ordered Mg0.25Zn0.75S0.25Te0.75 (R3m, No. 160), at the lattice parameters of CdZn3STe3 | DFT (r2SCAN) | calculated lowest direct bandgap: 1.636 eV